Simulation summary

## monoclinic Al3YN4 (space group Cm), point defect Ru_i, an ordered alloy
DFT-r2SCAN results
remark: the guest may have taken a host atom's site
nearest-neighbour Ru–N distance, charge state +4: 1.90 Å

## Ta3N5 (space group Cmcm), Ru on Ta's site, on the 8f site with 6 N neighbours at a mean 2.09 Å
DD-RSH-CAM results
nearest-neighbour Ru–N distance, charge state -2: 2.05 Å
Ru displacement from the ideal lattice site, charge state -2: 0.11 Å